DFT results

Formula & Symmetry & Case & Functional & Remark & Result \\
\hline
wz-AlN with Hf and compensating vacancies on 6.25% and 2.08% of the cation lattice sites, respectively & - & (0001) film, +2% biaxial strain, one Al$_{44}$Hf$_3$N$_{48}$ SQS, single-domain & LDA & not checked against measurements & elastic constant C$_{11}$ 330 GPa; elastic constant C$_{12}$ 119 GPa; elastic constant C$_{13}$ 113 GPa; elastic constant C$_{33}$ 245 GPa; elastic constant C$_{44}$ 114 GPa \\
amorphous Ga-Zn-O with Ga:Zn = 2:1 & - & Ga atom (bonded to 4 O; 3.18 Å from the defect) at interstitial H (charge -1; as H on metal; nearest metals Ga at 1.6 Å, Zn at 1.8 Å, Ga at 2.9 Å, Ga at 3.2 Å and Zn at 3.2 Å) & LAK on r²SCAN geometries & such values missed their lab check; a learned potential made the glass; usually not the lowest form at this charge; includes a lasting rearrangement of the glass & ⁷¹Ga NMR quadrupolar coupling parameter C_Q 15.6 MHz \\
SiH$_2$N(CH$_3$)$_2$/MoSi$_2$(10-11) (hexagonal phase, Si termination) & - & - & RPBE//rev-vdW-DF2 & the same calculation in rev-vdW-DF2 missed its lab check; the surface itself rearranges; some starts fell apart, so it may be short-lived & formation energy relative to CH$_4$(g), NH$_3$(g), SiH$_4$(g) and H$_2$(g) 1.73 eV \\
alpha-quartz SiO2 & P3221 & Y on Si's site, charge 0, spin 1/2, about C1 symmetry, nucleus: O with 2 Si at 1.60 to 1.61 Å, 2.6 Å from the atom with the most spin & DD-PBE0 on HSE06 geometries & - & ¹⁷O hyperfine coupling (A$_{xx}$ + A$_{yy}$ + A$_{zz}$)/3 -3.97 MHz; axial component of the ¹⁷O hyperfine tensor, (A∥ − A$_{iso}$)/2 -6.85 MHz; ¹⁷O nuclear quadrupole coupling e²Qq/h -5.44 MHz; integrated spin magnetization in the atom's Voronoi volume 0.033 electrons \\
bare (111) face of copper & - & reaction [C5HF6O2]* + Hf(NMe2)4 → NMe2* + [C5HF6O2]Hf(NMe2)3* (Hf(NMe2)4 = tetrakis(dimethylamido)hafnium) at a full inhibitor layer of hexafluoroacetylacetone (enol) (bound by Hhfac → C5HO2F6* + ½ H2; 2.7 per nm²), cell footprint 1.48 nm² & r²SCAN+rVV10 & not checked against measurements; from a constrained structure, not a true saddle & apparent activation energy relative to the separated reactants 1.03 eV; barrier height measured from the adsorbed state 1.67 eV \\
gas-phase dissociation TaCl4(dmae) → TaCl4 + dmae & - & dmae: 2-dimethylaminoethoxo & ωB97M-V//ωB97X-D3(BJ) & not checked against measurements & bond dissociation energy D_0 4.89 eV \\
sulfur–vanadium neutral-atom pair in isolation & - & lowest electronic state found, head-on collision, vs. center-of-mass energy & scalar-relativistic MP2 & not checked against measurements & minimum interatomic separation R$_{min}$ in a collision at 1 eV 1.552 Å; minimum interatomic separation R$_{min}$ in a collision at 3 eV 1.495 Å; minimum interatomic separation R$_{min}$ in a collision at 10 eV 1.361 Å; minimum interatomic separation R$_{min}$ in a collision at 100 eV 0.912 Å; minimum interatomic separation R$_{min}$ in a collision at 300 eV 0.696 Å; minimum interatomic separation R$_{min}$ in a collision at 1000 eV 0.460 Å \\
N dangling bond (backed by two Si) with added H near the interface of nitrided SiO2 on Si(110) & - & distance from interface 2 into the Si: 0.2 Å & r2SCAN & one site in one model; the defect moves or rebonds away from this site; a lower structure may be missing; the same calculation in HSE06 missed its lab check & passivation reaction energy ΔE$_r$ (products minus reactants, H$_2$ molecules as the atom reservoir, E$_F$ at mid-gap of Si) -1.01 eV \\